Simulation summary

compound & symmetry & method & shear modulus [GPa] & Young's modulus [GPa] & experiment \\
\hline
Li$_{4}$VO$_{4}$F & Cc & r2SCAN & 33 & 84 & - \\
PdPt$_{2}$P$_{6}$ & Pbca & r2SCAN+rVV10 & 123 & 301 & - \\
Ta$_{3}$Ni$_{2}$Ge & Fd$\bar{3}$m & r2SCAN & 60 & 164 & - \\
TiTaO$_{4}$ & P2$_{1}$/c & r2SCAN & 104 & 270 & - \\
NaCdPO$_{4}$ & Pnma & r2SCAN+rVV10 & 38 & 100 & - \\
PtAu$_{3}$ & I4/mmm & r2SCAN & 30 & 85 & - \\
Li$_{3}$Zr$_{3}$Rh$_{3}$Sn$_{2}$Si & Imm2 & r2SCAN+rVV10 & 76 & 194 & - \\
Zr2Al5Si & P-4m2 & r2SCAN & 100 & 233 & - \\
GaAlSe$_{3}$ & R3m & r2SCAN+rVV10 & 24 & 60 & - \\
AgInSe$_{2}$ & Pmc2$_{1}$ & r2SCAN+rVV10 & 12 & 34 & - \\
Na$_{2}$CaNb$_{3}$N$_{6}$ & C2/m & PBEsol & 122 & 294 & - \\
SiO2 & Cc & r2SCAN & 29 & 62 & SiO2 (amorphous, fused quartz): shear modulus = 31 GPa (293 K); SiO2 (amorphous, vitreous silica): Young's modulus = 72 GPa \\